{"compound": "Sr2Ir4SnGe3", "space_group": "P-4m2", "method": "DFT (r2SCAN)", "remark": "metallic, and in good metals electrons carry most of the heat", "Pugh's ratio B/G": 2.81, "vl [km/s]": 4.23, "transverse speed of sound [km/s]": 2.08, "mean sound speed [km/s]": 2.33, "ΘD [K]": 258, "amorphous limit of the lattice thermal conductivity [W/(m·K)]": 0.64}
{"compound": "Pd3CuAs", "space_group": "No. 11", "method": "DFT (r2SCAN)", "formation energy [eV atom⁻¹]": -0.24}
{"compound": "Fe2TcI8", "space_group": "No. 12", "method": "r2SCAN+U+rVV10", "Vzz(Fe) [×10²¹ V/m²]": 16.1, "EFG asymmetry parameter η at the Fe site": 0.65, "Vzz(Tc) [×10²¹ V/m²]": 0.82, "EFG asymmetry parameter η at the Tc site": 0.08, "magnitude of e²qQ/h at the Tc site [MHz]": 2.56, "highest nuclear quadrupole resonance frequency of technetium [MHz]": 0.427}
{"compound": "HfZr3Sn2N2", "space_group": "No. 156", "method": "DFT (r2SCAN)", "n(Hf 5d) per atom summed over filled states": 2.8, "occupied Hf 5d band center relative to the Fermi level [eV]": -3.47, "n(Zr 4d) per atom summed over filled states": 2.9, "occupied Zr 4d band center relative to the Fermi level [eV]": -2.99, "n(Sn 5s) per atom summed over filled states": 1.4, "occupied Sn 5s band center relative to the Fermi level [eV]": -8.00}
{"compound": "Au2ZrGe", "space_group": "P4/mmm", "method": "DFT (r2SCAN)", "11 component of the elastic stiffness tensor in Voigt notation [GPa]": 184, "12 component of the elastic stiffness tensor in Voigt notation [GPa]": 149, "13 component of the elastic stiffness tensor in Voigt notation [GPa]": 101, "33 component of the elastic stiffness tensor in Voigt notation [GPa]": 153, "44 component of the elastic stiffness tensor in Voigt notation [GPa]": 36.5, "66 component of the elastic stiffness tensor in Voigt notation [GPa]": 97.1}
{"compound": "La3IrIn", "space_group": "P21/m", "method": "DFT (r2SCAN)", "average atomic basin volume of lanthanum from Bader analysis [Å3]": 27.7, "average atomic basin volume of iridium from Bader analysis [Å3]": 30.9, "average atomic basin volume of indium from Bader analysis [Å3]": 42.4}
{"compound": "MgGaAl14", "space_group": "Amm2", "method": "DFT (r2SCAN)", "incompressibility [GPa]": 82}
{"compound": "ThCu6", "space_group": "No. 62", "method": "DFT (r2SCAN)", "density of states at the Fermi level with spin-orbit coupling [per eV per atom]": 0.43}